Simulation summary

compound & space group & case & method & remark & result & measured \\
\hline
PuSe$_2$ & P4/nmm & - & DFT (PBEsol) & - & unit-cell parameter a 4.040 Å; lattice parameter c 8.065 Å; ρ 10.14 g cm⁻³; average nearest-neighbor distance 2.909 Å & - \\
Ti$_2$W$_5$ & Fmmm & -2.25% (001) biaxial strain & r2SCAN meta-GGA & - & unit-cell parameter a 3.099 Å; lattice parameter b 4.408 Å; lattice parameter c 31.99 Å; ρ 15.43 g cm⁻³; average nearest-neighbor distance 2.694 Å; shortest bond length from Ti to its first coordination sphere 2.694 Å & - \\
CaZnO$_2$ & Pmmn & - & DFT (PBEsol) & - & unit-cell parameter a 3.173 Å; lattice parameter b 4.650 Å; lattice parameter c 6.281 Å; ρ 4.926 g cm⁻³; average nearest-neighbor distance 2.167 Å; shortest bond length from Zn to its first coordination sphere 2.097 Å & - \\
Ti$_5$NbCo$_6$ & Immm & - & r2SCAN meta-GGA & - & unit-cell parameter a 4.045 Å; lattice parameter b 6.532 Å; lattice parameter c 11.74 Å; ρ 7.345 g cm⁻³; average nearest-neighbor distance 2.496 Å & - \\
W$_3$S$_2$Se$_4$ & P3m1 & uniaxial [11$\bar{2}$0] strain of +1.5% & HSE06+D3 & - & unit-cell parameter a 3.228 Å; lattice parameter c 19.94 Å; ρ 8.522 g cm⁻³; average nearest-neighbor distance 2.470 Å; shortest bond length from W to its first coordination sphere 2.405 Å; maximum first-shell bond length around tungsten 2.514 Å & - \\
W$_3$VCrN$_5$ & R3m & under an applied pressure of 1.5 GPa & DFT (PBEsol) & not the ground state & unit-cell parameter a 2.836 Å; lattice parameter c 40.38 Å; ρ 12.83 g cm⁻³; average nearest-neighbor distance 2.091 Å; shortest bond length from V to its first coordination sphere 2.046 Å; maximum first-shell bond length around vanadium 2.064 Å & - \\
BiF$_3$ & P6$_3$/mmc & under an applied pressure of 5 GPa & HSE06 hybrid DFT & - & unit-cell parameter a 4.034 Å; lattice parameter c 7.089 Å; ρ 8.843 g cm⁻³; average nearest-neighbor distance 2.328 Å; shortest bond length from Bi to its first coordination sphere 2.328 Å; maximum first-shell bond length around bismuth 2.628 Å & BiF3 (phase not stated) at ambient pressure: density 8.25 g/cm³ (293 K) \\
Zr$_2$TiCo$_3$Cu$_6$ & Fmmm & - & r2SCAN meta-GGA & - & unit-cell parameter a 5.016 Å; lattice parameter b 8.220 Å; lattice parameter c 15.07 Å; ρ 8.427 g cm⁻³; average nearest-neighbor distance 2.460 Å; shortest bond length from Ti to its first coordination sphere 2.419 Å & - \\
Co$_2$PtGaGe & Amm2 & under an applied pressure of 6 GPa & DFT (PBEsol) & - & unit-cell parameter a 4.923 Å; lattice parameter b 4.083 Å; lattice parameter c 7.016 Å; ρ 10.72 g cm⁻³; average nearest-neighbor distance 2.339 Å; mean distance d$_{avg}$ of the 7 nearest atoms from the Ga site 2.543 Å & - \\
AgZnNbO$_4$ & I$\bar{4}$ & -1.5% (001) biaxial strain & HSE06 hybrid DFT & - & unit-cell parameter a 5.146 Å; lattice parameter c 8.860 Å; ρ 4.673 g cm⁻³; average nearest-neighbor distance 1.936 Å; shortest bond length from Ag to its first coordination sphere 2.384 Å; maximum first-shell bond length around silver 2.384 Å & - \\
Zr$_2$CoSi$_2$ & C2/m & - & r2SCAN meta-GGA & - & unit-cell parameter a 9.912 Å; lattice parameter b 3.871 Å; lattice parameter c 9.440 Å; ρ 6.219 g cm⁻³; average nearest-neighbor distance 2.464 Å; conventional unit cell angle β 118.7 degrees & - \\
AlB2-type CrB$_2$ & - & - & DFT (PBEsol) & - & unit-cell parameter a 2.953 Å; lattice parameter c 2.937 Å; ρ 5.512 g cm⁻³; average nearest-neighbor distance 1.887 Å; shortest bond length from Cr to its first coordination sphere 2.250 Å; maximum first-shell bond length around chromium 2.250 Å & a = 2.973, c = 3.071 Å, density 5.16 g/cm³ (AlB2 type, X-ray) \\